First-principles data

Calculations on VWTaC3(11-20) surface [P3m1] (6.1 Å film) with HISS+SOC (remark: doubtful: it includes the strain energy of another functional's geometry) yield a specific surface energy of 2.95 J/m2.

With r²SCAN, we obtain for the (110) surface of AuZn2Ga [P4/mmm] (9.8 Å film) a specific surface energy of 0.47 J/m2.

With PBEsol+D3(BJ), we obtain for the (10-10) facet of KBiS2 (potassium bismuth sulfide) [P-3m1] (10.5 Å film) (remark: doubtful: it includes the strain energy of another functional's geometry) a specific surface energy of 0.62 J/m2.

In the lab, ZnSe (F-43m) shows a surface energy of 0.6 J/m² ((110) face, fracture energy, fracture experiments). With GGA-PBEsol, we obtain for the (11-20) facet of ZnSe (zinc(II) selenide) [R3m] (8.0 Å film) a specific surface energy of 0.38 J/m2.

Calculations on TiMo8(010) surface [C2/m] (6.6 Å film) with EAM (force field) yield a specific surface energy of 2.07 J/m2.

Calculations on the (100) surface of SrMgZnGa2 [I-4m2] (6.5 Å film) with HSE12s (remark: doubtful: it includes the strain energy of another functional's geometry) yield a specific surface energy of 0.95 J/m2.

Calculations on La2CoSi(11-20) surface [R3m] (8.1 Å film) with SevenNet-l3i5 (machine-learned potential) yield a specific surface energy of 0.90 J/m2.

With r²SCAN+D3(BJ), we obtain for Y2GaSi2(100) surface [Immm] (6.0 Å film) a specific surface energy of 1.60 J/m2.

Calculations on the (100) surface of MgPt5Al2 [I4/mmm] (10.0 Å film) with MACE-MPA-0 (machine-learned potential) yield a specific surface energy of 1.54 J/m2.

Calculations on TiNiAl2(11-20) surface [P3m1] (9.8 Å film) with vdW-DF-cx (remark: doubtful: it includes the strain energy of another functional's geometry) yield a specific surface energy of 1.64 J/m2.

With HSE, we obtain for IrCu3(11-20) surface [R-3m] (3.9 Å film) (remark: doubtful: it includes the strain energy of another functional's geometry) a specific surface energy of 1.99 J/m2.

With HSE, we obtain for the (110) surface of PtCuAl [F-43m] (4.1 Å film) (remark: doubtful: it includes the strain energy of another functional's geometry) a specific surface energy of 1.16 J/m2.

Calculations on GaAlBAs3(100) surface [Imm2] (3.8 Å film) with LDA (remark: doubtful: it includes the strain energy of another functional's geometry) yield a specific surface energy of 0.72 J/m2.

Calculations on Sc6In2N(111) surface [Fm-3m] (15.4 Å film) with PET-MAD-S 1.6 (machine-learned potential) yield a specific surface energy of 1.31 J/m2.

With r²SCAN+SOC, we obtain for HfAu5(010) surface [Cmmm] (6.0 Å film) (remark: doubtful: it includes the strain energy of another functional's geometry) a specific surface energy of 1.09 J/m2.

With PET-OMat-S (machine-learned potential), we obtain for WPt3Cu2(101) surface [P4/mmm] (8.0 Å film) a specific surface energy of 1.98 J/m2.

With GGA-PBEsol, we obtain for the (100) surface of Tl2ZnSnSe4 [I-42m] (8.0 Å film) a specific surface energy of 0.19 J/m2.

Calculations on the (101) surface of MgTaN2 [I41/amd] (7.7 Å film) with r²SCAN yield a specific surface energy of 2.36 J/m2.

Calculations on Rb3Mn2Br7(001) surface [I4/mmm] (13.6 Å film) with HISS (remark: not the ground state; doubtful: it includes the strain energy of another functional's geometry) yield a specific surface energy of 0.08 J/m2.

Calculations on Co3Si(001) surface [Cmcm] (3.6 Å film) with r²SCAN yield a specific surface energy of 2.26 J/m2.

Calculations on the (001) surface of NbWB [Cmcm] (7.9 Å film) with PET-OMAD-S (machine-learned potential) yield a specific surface energy of 3.78 J/m2.

With r²SCAN, we obtain for RaMnSbF(100) surface [P4/nmm] (9.0 Å film) (remark: not the ground state; doubtful: it includes the strain energy of another functional's geometry) a specific surface energy of 0.76 J/m2.

With MACE-MPA-0 (machine-learned potential), we obtain for the (110) surface of Ag3Cu2 [I4/mmm] (5.9 Å film) a specific surface energy of 0.92 J/m2.

Calculations on Hf3PdNi2Al3(10-10) surface [P-62m] (18.0 Å film) with HSE (remark: doubtful: it includes the strain energy of another functional's geometry) yield a specific surface energy of 2.35 J/m2.

With vdW-DF2, we obtain for Ag2Cu5(0001) surface [R-3m] (14.8 Å film) (remark: doubtful: it includes the strain energy of another functional's geometry) a specific surface energy of 0.38 J/m2.

With MS-B86bl, we obtain for the (100) facet of NaNiO2 (sodium nickelate) [Pmmn] (8.4 Å film) (remark: doubtful: it includes the strain energy of another functional's geometry) a specific surface energy of 1.65 J/m2.

With SevenNet-0 (machine-learned potential), we obtain for Pd3AuCu(001) surface [C2/c] (8.9 Å film) a specific surface energy of 1.20 J/m2.

Calculations on the (11-20) surface of V4ZnC2S [P-6m2] (7.5 Å film) with PET-MAD-S 1.6 (machine-learned potential) yield a specific surface energy of 2.23 J/m2.

With LDA, we obtain for MgCu2Zn4(0001) surface [R-3m] (18.5 Å film) (remark: doubtful: it includes the strain energy of another functional's geometry) a specific surface energy of 1.35 J/m2.

With r²SCAN, we obtain for Y6GaTe5(010) surface [C2/m] (6.4 Å film) a specific surface energy of 0.71 J/m2.

With HISS, we obtain for InGaTe2(101) surface [I4/mcm] (10.4 Å film) (remark: doubtful: it includes the strain energy of another functional's geometry) a specific surface energy of 0.34 J/m2.

Calculations on the (110) surface of BiSO3F [P21/m] (7.6 Å film) with r²SCAN yield a specific surface energy of 0.31 J/m2.